{"compound": "orthorhombic ZnTeO4", "space_group": "Pbcn, #60", "system": "temperature: 300, mass of: Zn, mass: 24.3", "method": "Boltzmann equation in r²SCAN, with Zn's mass set to 24.3", "mean lattice thermal conductivity at 300 K by the Boltzmann equation in r2SCAN, with one element's mass changed [W/(m K)]": 4.54, "lattice thermal conductivity in its best direction at 300 K by the Boltzmann equation in r2SCAN, with one element's mass changed [W/(m K)]": 5.53, "lattice thermal conductivity in its worst direction at 300 K by the Boltzmann equation in r2SCAN, with one element's mass changed [W/(m K)]": 3.59, "ratio of the best direction's lattice thermal conductivity to the worst's at 300 K by the Boltzmann equation in r2SCAN, with one element's mass changed": 1.54, "mean lattice thermal conductivity with one isotope of each element at 300 K by the Boltzmann equation in r2SCAN, with one element's mass changed [W/(m K)]": 4.59, "mean width of the phonons, as a share of their frequency, at 300 K by the Boltzmann equation in r2SCAN, with one element's mass changed [%]": 2.28}
{"compound": "Zr4Ta2C5", "space_group": "C2/m", "method": "r2SCAN", "density [g/cm³]": 8.83, "energy above competing phases [meV/atom]": -1, "cohesive energy [eV/atom]": 7.90, "states at Fermi level [per eV per atom]": 0.25}
{"compound": "tetragonal CaHfIr", "space_group": "P4/nmm, #129", "method": "r2SCAN", "shear modulus [GPa]": 17, "Young's modulus [GPa]": 47}
{"compound": "hexagonal Nb3AlC2", "space_group": "P63/mmc, #194", "method": "r2SCAN", "volume [Å³/atom]": 13.4}
{"compound": "tetragonal TaGa", "space_group": "P4/mmm, #123", "method": "r2SCAN", "spin polarisation of the current, negative for the minority spin [%]": 0.00, "lowest plasma frequency of any direction [eV]": 6.23, "highest plasma frequency of any direction [eV]": 6.75, "resistivity times mean free path [10⁻¹⁶ Ω m²]": 10.2, "resistivity times mean free path, along the best axis [10⁻¹⁶ Ω m²]": 9.2, "resistivity times mean free path, along the worst axis [10⁻¹⁶ Ω m²]": 10.8}
{"compound": "chalcopyrite LiGaSe2", "method": "perturbation theory (r²SCAN)", "electronic permittivity, as AMSET was given it": 5.3}
{"compound": "tetragonal Ba2PrPt", "space_group": "P4/nmm, #129", "method": "r²SCAN+rVV10", "density [g/cm³]": 5.70, "energy above competing phases [meV/atom]": 44}
{"compound": "monoclinic Sr5P8", "space_group": "C2/m, #12", "method": "phonons at Γ and the response to a field (r²SCAN+rVV10)", "static permittivity, as AMSET was given it": 17.1, "polar phonon's effective energy [meV]": 23}
{"compound": "hexagonal V2AlN", "space_group": "P63/mmc, #194", "method": "PBEsol", "shear modulus [GPa]": 136, "Young's modulus [GPa]": 329}
{"compound": "triclinic Bi3Mo2AsO12", "space_group": "P1, #1", "method": "derived from AMSET without the carriers' screening of phonons (r²SCAN's bands fitted to HSE06's, with spin-orbit coupling), and from the phonons' Boltzmann equation (r²SCAN)", "peak figure of merit with electrons at 900 K for the lattice scaled from 300 K": 0.178}
{"compound": "YCoGa2", "space_group": "Cmmm", "method": "r2SCAN", "net magnetic moment [μB/atom]": 0.00}
{"compound": "Hf3SiN2", "space_group": "P63/mmc", "system": "spin-orbit: if heavy", "method": "the Boltzmann equation for a metal (r²SCAN, scaled by Ziman's formula, with PBEsol's spin-orbit correction)", "phonon-limited resistivity at 77 K by Ziman's formula in r2SCAN, with any correction for spin-orbit coupling [μΩ cm]": 5.29}
{"compound": "monoclinic CdSbSe2Cl", "space_group": "C2/m, #12", "method": "r²SCAN+rVV10", "volume [Å³/atom]": 26.2}
{"compound": "tetragonal CdZnSe2", "space_group": "P-4m2, #115", "method": "ensemble Monte Carlo (on r²SCAN's valleys corrected by HSE06)", "mean velocity of electrons over their first 50 nm at 100 kV/cm [10⁷ cm/s]": 3.68, "drift velocity of electrons at 100 kV/cm [10⁷ cm/s]": 0.79}
{"compound": "cubic HfPtSn", "space_group": "F-43m, #216", "system": "temperature: 300, grain: 20, mass of: Hf, mass: 232.0", "method": "Boltzmann equation in r²SCAN+rVV10, with Hf's mass set to 232", "mean lattice thermal conductivity in grains of 20 nm at 300 K by the Boltzmann equation in r2SCAN, with one element's mass changed [W/(m K)]": 4.49}
{"compound": "Cd2GeSiP4", "space_group": "I-4", "method": "r2SCAN", "lattice thermal conductivity along a at 300 K by the Boltzmann equation in r2SCAN [W/(m K)]": 13.29, "lattice thermal conductivity along b at 300 K by the Boltzmann equation in r2SCAN [W/(m K)]": 13.29, "lattice thermal conductivity along c at 300 K by the Boltzmann equation in r2SCAN [W/(m K)]": 12.39, "free path beyond which half of the heat is carried at 300 K by the Boltzmann equation in r2SCAN [nm]": 494.3, "mean lattice thermal conductivity with one isotope of each element at 300 K by the Boltzmann equation in r2SCAN [W/(m K)]": 13.30, "share of the heat-carrying phonons' scattering that is by four-phonon collisions at 300 K by the Boltzmann equation in r2SCAN [%]": 9.7}